Computed values

HSE06 gives N on O's site with added F near the interface of amorphous SiO2 on amorphous InGaZnO4 (model 2) (3.5 Å into the a-InGaZnO4 from interface 1) (remark: one site in one model; includes a wider rearrangement of the stack; an unsure charge correction; not checked against measurements) an E_b (positive if bound) vs. interstitial F 7.0 Å into amorphous InGaZnO4, E_F at mid-gap of amorphous InGaZnO4 of 0.72 eV.